{"compound": "ordered Sb2Se0.75S2.25", "space_group": "P-1", "method": "G₀W₀@r2SCAN (with r2SCAN's spin-orbit coupling added)", "calculated offset of the smallest direct gap above the band gap in G0W0 with SOC [eV]": 0.10}